DFT results

[r2SCAN+DMFT at 600 K, paramagnetic] Ca3Ti2O6 (space group C2/m), double counting: following, bands: r2scan, kelvin: 600: Eg (DMFT, paramagnetic) = 1.5 eV, maximum persistent local magnetic moment along one axis in the paramagnetic state (DMFT) = 0.96 μ_B, maximum instantaneous local moment along a single axis (DMFT) = 1.31 μ_B
[PBEsol+DMFT at 600 K, paramagnetic] calcite-type VBO3 (space group R-3c), double counting: following, bands: pbesol, kelvin: 600: Eg (DMFT, paramagnetic) = 1.5 eV, maximum persistent local magnetic moment along one axis in the paramagnetic state (DMFT) = 1.98 μ_B, maximum instantaneous local moment along a single axis (DMFT) = 2.16 μ_B
[PBEsol+DMFT at 600 K, paramagnetic] Cs2BeMoO4 (space group F-43m), double counting: following, bands: pbesol, kelvin: 600: Eg (DMFT, paramagnetic) = 1.4 eV, maximum persistent local magnetic moment along one axis in the paramagnetic state (DMFT) = 1.68 μ_B, maximum instantaneous local moment along a single axis (DMFT) = 2.07 μ_B
[PBEsol+DMFT at 600 K, paramagnetic] 2H-CrS2, double counting: following, bands: pbesol, kelvin: 600: Eg (DMFT, paramagnetic) = 0.3 eV, maximum persistent local magnetic moment along one axis in the paramagnetic state (DMFT) = 0.04 μ_B, maximum instantaneous local moment along a single axis (DMFT) = 1.99 μ_B
[r2SCAN+DMFT at 600 K, paramagnetic] ZnMoO3 (space group R-3c), double counting: following, bands: r2scan, kelvin: 600: Eg (DMFT, paramagnetic) = 0.0 eV, maximum persistent local magnetic moment along one axis in the paramagnetic state (DMFT) = 1.53 μ_B, maximum instantaneous local moment along a single axis (DMFT) = 2.08 μ_B
[PBEsol+DMFT at 600 K, paramagnetic] YGeRuO6 (space group P312), double counting: following, bands: pbesol, kelvin: 600: Eg (DMFT, paramagnetic) = 1.3 eV, maximum persistent local magnetic moment along one axis in the paramagnetic state (DMFT) = 2.42 μ_B, maximum instantaneous local moment along a single axis (DMFT) = 2.73 μ_B
[PBEsol+DMFT at 600 K, paramagnetic] NiAlO2(OH)2 (space group Pmc21), double counting: following, kelvin: 600: Eg (DMFT, paramagnetic) = 0.0 eV, maximum persistent local magnetic moment along one axis in the paramagnetic state (DMFT) = 1.00 μ_B, maximum instantaneous local moment along a single axis (DMFT) = 1.35 μ_B
[PBEsol+DMFT at 600 K, paramagnetic] MgFeMo2O8 (space group P2), double counting: following, bands: pbesol, kelvin: 600: Eg (DMFT, paramagnetic) = 1.1 eV, maximum persistent local magnetic moment along one axis in the paramagnetic state (DMFT) = 3.79 μ_B, maximum instantaneous local moment along a single axis (DMFT) = 3.83 μ_B
[r2SCAN+DMFT at 600 K, paramagnetic] HfV(BO3)2 (space group R-3), double counting: following, bands: r2scan, kelvin: 600: Eg (DMFT, paramagnetic) = 3.5 eV, maximum persistent local magnetic moment along one axis in the paramagnetic state (DMFT) = 2.97 μ_B, maximum instantaneous local moment along a single axis (DMFT) = 3.02 μ_B
[PBEsol+DMFT at 600 K, paramagnetic] BeNiScO4 (space group Pnma), double counting: following, bands: pbesol, kelvin: 600: Eg (DMFT, paramagnetic) = 0.0 eV, maximum persistent local magnetic moment along one axis in the paramagnetic state (DMFT) = 0.99 μ_B, maximum instantaneous local moment along a single axis (DMFT) = 1.36 μ_B
[PBEsol+DMFT at 600 K, paramagnetic] orthorhombic LuNiO3, double counting: following, bands: pbesol, kelvin: 600: Eg (DMFT, paramagnetic) = 0.0 eV, m*/m_DFT from DMFT = 3.04, γ per formula unit (DMFT) = 14.4 mJ/(mol K²), maximum persistent local magnetic moment along one axis in the paramagnetic state (DMFT) = 0.69 μ_B, maximum instantaneous local moment along a single axis (DMFT) = 1.39 μ_B
[r2SCAN+DMFT at 600 K, paramagnetic] HfVO3 (space group R3c), double counting: following, bands: r2scan, kelvin: 600: Eg (DMFT, paramagnetic) = 2.8 eV, maximum persistent local magnetic moment along one axis in the paramagnetic state (DMFT) = 2.88 μ_B, maximum instantaneous local moment along a single axis (DMFT) = 2.97 μ_B